Computed values

## Ta3Co4Rh (space group Cmmm)
HSE06 results
remark: doubtful: the cell and its end members may not have kept one structure
formation energy referenced to the Cmmm phases of Ta3Rh5 and Ta3Co5: 11.01 meV/atom